Simulation summary

According to r2SCAN-D4//ωB97X-D3(BJ), the gas-phase ion-pair formation e⁻ + SiH(NMe2)2 → SiH(NMe2)⁻ + NMe2⁺ (rearranged) + e⁻ (remark: not checked against measurements) has a thermochemical threshold energy at 0 K of 7.95 eV.
According to ωB97M-V/C-PCM//B3LYP-D4, aqueous Si–H bond cleavage in SiH3-H by H2O with the assistance of NH3 (3 further explicit waters, etchant at 1 mol/L, associative path) (remark: this method missed its lab check; rough, as its top isn't a saddle) has a Gibbs energy barrier at 25 °C (largest rise from the reactants or any minimum reached first) of 97.1 kJ/mol and a log10 of the Eyring rate per bond in s⁻¹ (25 °C, 1 mol/L of etchant) of -4.2.
At the TASK on r2SCAN+rVV10 geometries level, substitutionally doped 2H-MoTe2 (P63/mmc, O on Te, site fraction 6.25%, N_O = 1.6×10²¹ cm⁻³) (bulk layered crystal, periodic array of neutral dopants, at the undoped r2SCAN+rVV10 lattice, no spin-orbit coupling) (remark: not checked against measurements) shows a shift of the valence band edge on doping (aligned at the host's cores) of 0.356 eV, a spectral weight kept by the valence band edge of 59 %, a share of the valence band edge on O of 12 %, a shift of the conduction band edge on doping (aligned at the host's cores) of 0.106 eV, a spectral weight kept by the conduction band edge of 69 % and a share of the conduction band edge on O of 1.1 %.
According to r2SCAN+rVV10, the reaction O-H* + O-PO(OMe)2* → (O)2PO(OMe)* + MeOH (later ligand exchange; following O-H* + PO(OMe)3 → O-PO(OMe)2* + MeOH; the grafted P is bonded to one O of the surface) on amorphous SiO2 with 4.1 OH per nm² (1.45 nm² cell) (remark: one patch of a glass that a learned potential made) has a length of the new P-O bond in the product of 1.58 Å and a length of the new H-O bond in the product of 0.96 Å.
According to binary-encounter-Bethe (BEB) theory on G0W0 levels//ωB97X-D3(BJ), gaseous W(CO)3(N2) (name: tricarbonyl(dinitrogen)tungsten) (remark: not checked against measurements) has a total electron-impact ionization cross section at 8 eV of 0.0707 Å², a total electron-impact ionization cross section at 10 eV of 1.21 Å², a total electron-impact ionization cross section at 12 eV of 2.29 Å², a total electron-impact ionization cross section at 15 eV of 3.72 Å², a total electron-impact ionization cross section at 20 eV of 7.37 Å² and a total electron-impact ionization cross section at 30 eV of 12.9 Å².
According to G0W0@ωB97X-D3(BJ)//ωB97X-D3(BJ), gaseous BH2(SMe) (name: (methanethiolato)borane) has a binding energy of occupied level 1 (counted from the highest, with levels of like energy grouped) of 10.2 eV, a binding energy of occupied level 2 (counted from the highest, with levels of like energy grouped) of 11.3 eV, a binding energy of occupied level 3 (counted from the highest, with levels of like energy grouped) of 12.5 eV, a binding energy of occupied level 4 (counted from the highest, with levels of like energy grouped) of 13.9 eV, a binding energy of occupied level 5 (counted from the highest, with levels of like energy grouped) of 15.3 eV and a binding energy of occupied level 6 (counted from the highest, with levels of like energy grouped) of 17.0 eV.
At the B3LYP-D4/C-PCM level, the oxidative attack of aqueous H2O2, accompanied by the F⁻ ion, on the Ge–Si bond of the SiGe model cluster Ge(SiH3)3-SiH3 (3 further explicit waters, etchant at 1 mol/L, its parts already together, multistep oxidation) (remark: this method missed its lab check; ωB97M-V's barriers for Ge and SiGe are far above those from measured etch rates) shows a Gibbs energy rise at 25 °C (between the two points that set ωB97M-V's barrier) of 91.9 kJ/mol.
According to HSE06 on r2SCAN geometries, Pb-doped 4H-SiC (P6₃mc, 3.0×10²¹ cm⁻³, 6.25% of Si sites substituted) (periodic array of neutral dopants, site beside 4 C (hexagonal), at the undoped r2SCAN lattice, site symmetry 3m, no spin-orbit coupling) (remark: not checked against measurements; another form is close in energy, and other methods may prefer it) has a band velocity relative to the undoped band's (corrected for the array's band folding, conduction band, at the level that one electron per dopant would reach) of 0.95, a spectral weight kept by the unfolded band (conduction band, at the level that one electron per dopant would reach) of 89 %, a share of the band on Pb (conduction band, at the level that one electron per dopant would reach) of 3.5 % and a share of the band on the replaced atom before doping (conduction band, at the level that one electron per dopant would reach) of 4.5 %.
At the PBEsol ΔSCF on r2SCAN+rVV10 geometries level, an N atom (in C6H18N3Ti; bonded to 2 C and Ti) of reacted TiCp(NMe2)3 (split into C6H18N3Ti (on Si and Ti) and C5H5 (on Ti)) on bare C54-TiSi2(001) (coverage 0.64 per nm²) (remark: not checked against measurements; the thin slab distorts; the surface is metastable, as it has a lower form; other products may be lower; a charge-transfer final state, so the main line may lie higher) shows a core-level N 1s binding-energy shift (relative to N bonded to 2 C and Ti in gaseous TiCp(NMe2)3, after adding the adsorbate-free surface's work function) of -1.10 eV.
According to rev-vdW-DF2//r2SCAN+rVV10, a neutral N atom on Si's site in clean Si(001)-2×1 with its outermost two layers replaced by Ge (2.36 nm² cell) (remark: r2SCAN+rVV10 missed its lab check; includes a rearrangement of the surface) has a segregation energy from the ninth atomic layer to the third atomic layer (under a dimer row) (negative if favourable) of -1.08 eV, a segregation energy from the ninth atomic layer to the fourth atomic layer (between the dimer rows) (negative if favourable) of -0.22 eV, a segregation energy from the ninth atomic layer to the fourth atomic layer (under a dimer row) (negative if favourable) of -1.07 eV and a segregation energy from the ninth atomic layer to the sixth atomic layer (negative if favourable) of -0.07 eV.
At the r2SCAN on HSE06 geometries level, a pair made of P at the Si position and B at the Si position in zircon-type HfSiO4 (charge +1, spin 1/2, about Cs symmetry, nucleus: O with 1 B at 1.46 Å and 2 Hf at 2.15 to 2.20 Å, 2.5 Å from the atom with the most spin, mean of 2 alike) (remark: in a test radical the isotropic part was over 25% off the all-electron value) shows an isotropic ¹⁷O hyperfine coupling a of -7.55 MHz and an axial ¹⁷O hyperfine coupling b (A∥ = a + 2b) of -11.8 MHz.
According to ωB97X-D3(BJ), the product complex of the gas-phase ligand exchange Ti(CH3)3I + Al(CH3)3 → Ti(CH3)4 + Al(CH3)2I (singlet) has a Al-I distance (bond that the reaction forms) of 2.63 Å and a Al-I Mayer bond order (bond that the reaction forms) of 0.58.
According to dielectric-dependent r2SCAN hybrid on r2SCAN geometries, tantalum replacing silicon at the Shockley partial of 30° character in Si (No. 227) (Burgers vector 1/6⟨112⟩, line along ⟨110⟩, glide plane (111), core structure: glide set, with its core atoms paired along the line, one defect per 15.4 Å of line) (remark: the same calculation in r2SCAN missed its lab check) has a binding energy to the dislocation (positive if they attract, Fermi level at mid-gap, charge +1 at the core and 0 in the bulk) of 1.19 eV.
According to RPBE//r2SCAN+rVV10, the reaction AsH3(g) → AsH2* + H* (dissociative adsorption; AsH2 goes to the Ga atom and H to the As atom) at two bonded surface atoms (bare Ga and bare As) on clean GaAs(110), strained by −1.5% in its plane (1.31 nm² cell) (remark: r2SCAN+rVV10 missed its lab check on barriers) has an activation barrier (from the adsorbed state) of 1.11 eV, a transition-state energy (relative to the separated reactants) of 1.08 eV and a reverse barrier of 0.64 eV.
At the rev-vdW-DF2 level, Al(CH3CH(CH2)CH3)3 adsorbed on Al-terminated RuAl(100) precovered with 3.7 Cl per nm² (1.61 nm² cell) (remark: this method missed its lab check on clean surfaces) shows an adsorption energy (negative if bound) of -2.02 eV and a change in adsorption energy from the clean surface (positive if weaker) of -0.33 eV.
According to PBEsol ΔSCF on r2SCAN+rVV10 geometries, a C atom (bonded to 3 H and N; one of 6 alike) of intact adsorbed HfCp(NMe2)3 on bare Ir(111) surface (coverage 0.98 per nm²) (remark: not checked against measurements; partly dissociated, with a bond stretched by over 18%) has a core-level C 1s binding-energy shift (relative to C bonded to 3 H and N in gaseous HfCp(NMe2)3, after adding the adsorbate-free surface's work function) of -0.19 eV.